Task: estimate the DFT (PBEsol) result for the Σ89 (994)[1-10] symmetric tilt grain boundary in bcc W (remark: not checked against measurements).
Answer: W_sep (work of separation) 4.96 J/m^2

Q: What does RPBE give for the Σ29 (423)[11-2] symmetrical tilt grain boundary in face-centered cubic silver (remark: not checked against measurements)?
A: The W_sep (work of separation) is 0.86 J/m^2.

Task: estimate the DFT (PBEsol) result for the Σ11 (113)[1-10] symmetric tilt grain boundary in CsCl-type RhAl (remark: not checked against measurements).
Answer: W_sep (work of separation) 3.64 J/m^2

Q: What does DFT (PBEsol) give for the (11-21)[1-100] symmetric tilt grain boundary in hcp Zr (remark: not checked against measurements)?
A: The W_sep (work of separation) is 3.59 J/m^2.

Task: estimate the RPBE result for the Σ77 (645)[11-2] symmetric tilt grain boundary in CsCl-type RuAl (remark: not checked against measurements).
Answer: W_sep (work of separation) 3.60 J/m^2

Task: estimate the RPBE result for the Σ3 (111)[1-10] symmetric tilt grain boundary in CsCl-type NiAl (remark: not checked against measurements).
Answer: W_sep (work of separation) 3.02 J/m^2

Task: estimate the RPBE result for the (42-61) twin boundary in WC-type MoP (remark: not checked against measurements).
Answer: W_sep (work of separation) 2.66 J/m^2

Q: What does r2SCAN meta-GGA give for the Σ41 (910)[001] symmetric tilt grain boundary in bcc Mo (remark: not checked against measurements; may depend on the cell's size)?
A: The W_sep (work of separation) is 5.44 J/m^2.

Task: estimate the RPBE result for the Σ13 (431)[-111] symmetric tilt grain boundary in L12 Al3Sc (remark: not checked against measurements).
Answer: W_sep (work of separation) 1.77 J/m^2

Task: estimate the RPBE result for (10-17)[1-210] symmetric tilt grain boundary in hcp Ru (remark: not checked against measurements).
Answer: W_sep (work of separation) 3.80 J/m^2

Task: estimate the r2SCAN meta-GGA result for the Cu/Si/Cu sandwich with fcc (111) leads and an Si coverage of 7.5 atoms/nm² (bottom-up stacking order, aligned close-packed rows, the two electrodes twinned with respect to each other) (remark: this method missed its lab check; an idealized interface; the parted faces rebuild; a lower structure may exist).
Answer: work of separation W_sep at the weakest plane 2.47 J/m^2

Q: What does r2SCAN meta-GGA give for the C11b-phase MoSi2 bicrystal boundary of symmetric tilt type, with grain boundary plane (334) and rotation axis [1-10] (remark: not checked against measurements)?
A: The W_sep (work of separation) is 2.94 J/m^2.

Task: estimate the r2SCAN meta-GGA result for the Σ3 (111) twin boundary in B20 CoSi (remark: not checked against measurements; r2SCAN probably overstates its magnetism).
Answer: W_sep (work of separation) 3.26 J/m^2

Q: What does RPBE give for the Σ5 (001) twist grain boundary in rock-salt ZrN (remark: not checked against measurements; the cut leaves faces that lie above the crystal's plain ones)?
A: The W_sep (work of separation) is 0.99 J/m^2.

Task: estimate the r2SCAN meta-GGA result for the Σ83 (119)[1-10] symmetric tilt grain boundary in rock-salt TaC (remark: not checked against measurements).
Answer: W_sep (work of separation) 2.22 J/m^2

Q: What does r2SCAN meta-GGA give for the C54-TiSi2(001)/C54-TiSi2(001) interface containing F at an areal density of 3.4 × 10¹⁴ atoms/cm² (order: bottom to top, close-packed rows: parallel, axis convention: a < b < c) (remark: this method missed its lab check; an idealized interface; the parted faces rebuild)?
A: The work of separation W_sep at the weakest plane is 1.96 J/m^2.

Q: What does HSE06 hybrid DFT give for the [010]-axis (101) symmetric tilt GB in rutile-structured SnO2 (remark: not checked against measurements)?
A: The W_sep (work of separation) is 3.12 J/m^2.

Task: estimate the DFT (PBEsol) result for the Σ57 (445)[1-10] symmetric tilt grain boundary in fcc Al (remark: not checked against measurements).
Answer: W_sep (work of separation) 1.64 J/m^2

Q: What does DFT (PBEsol) give for the Σ3 (112)[1-10] symmetric tilt grain boundary in bcc Fe (remark: not checked against measurements)?
A: The W_sep (work of separation) is 5.74 J/m^2.

Q: What does RPBE give for the rock-salt TiC Σ3 (110)/(114)[1-10] asymmetric tilt grain boundary (remark: not checked against measurements; may depend on the cell's size)?
A: The W_sep (work of separation) is 3.97 J/m^2.

Task: estimate the DFT (PBEsol) result for the Σ3 (22-1)/(001)[1-10] asymmetric tilt grain boundary in rock-salt MgO (remark: not checked against measurements).
Answer: W_sep (work of separation) 1.11 J/m^2

Task: estimate the r2SCAN meta-GGA result for the Σ19 (331)[1-10] symmetric tilt grain boundary in diamond-cubic C (remark: not checked against measurements).
Answer: W_sep (work of separation) 7.89 J/m^2

Task: estimate the DFT (PBEsol) result for the Σ9 (552)/(-1-12)[1-10] asymmetric tilt grain boundary in CsCl-type IrAl (remark: not checked against measurements).
Answer: W_sep (work of separation) 3.33 J/m^2

Task: estimate the r2SCAN meta-GGA result for the Σ59 (553)[1-10] symmetric tilt grain boundary in fluorite CoSi2 (remark: not checked against measurements; may include another fault beside the boundary; a lower structure may exist; may depend on the cell's size).
Answer: W_sep (work of separation) 2.69 J/m^2

Q: What does r2SCAN meta-GGA give for the Σ5 (001) twist grain boundary in bcc Nb (remark: not checked against measurements)?
A: The W_sep (work of separation) is 3.69 J/m^2.

Q: What does r2SCAN meta-GGA give for the Σ19 (116)[1-10] symmetric tilt grain boundary in fcc Rh (remark: not checked against measurements)?
A: The W_sep (work of separation) is 4.20 J/m^2.

Task: estimate the DFT (PBEsol) result for the Sigma 17 (410)[001] symmetrical tilt GB in silicon with the diamond structure (remark: not checked against measurements).
Answer: W_sep (work of separation) 2.29 J/m^2

Task: estimate the DFT (PBEsol) result for the Σ3 (110) twist grain boundary in bcc Ta (remark: not checked against measurements).
Answer: W_sep (work of separation) 4.90 J/m^2

Task: estimate the RPBE result for the Σ43 (335)[1-10] symmetric tilt grain boundary in rock-salt TiN (remark: not checked against measurements).
Answer: W_sep (work of separation) 2.75 J/m^2

Task: estimate the DFT (PBEsol) result for the bcc Mo(110) / 7.2 C atoms per nm² / hcp Ru(0001) junction (listed bottom to top, common cell with 14:15 surface unit cells, peak strain 1.4%, successive crystals' close-packed directions rotated 11°) (remark: the same calculation in r2SCAN missed its lab check; an idealized interface; the parted faces rebuild; a lower structure may exist).
Answer: work of separation W_sep at the weakest plane 4.91 J/m^2

Q: What does DFT (PBEsol) give for the hcp Ru(0001) / 7.1 O atoms per nm² / fcc Rh(111) junction (bottom layer first, strain at most 0.3%, close-packed rows parallel) (remark: the same calculation in r2SCAN missed its lab check; an idealized interface; the parted faces rebuild)?
A: The work of separation W_sep at the weakest plane is 2.85 J/m^2.

Q: What does r2SCAN meta-GGA give for the (323) twin boundary in θ-CuAl2 (remark: not checked against measurements)?
A: The W_sep (work of separation) is 2.20 J/m^2.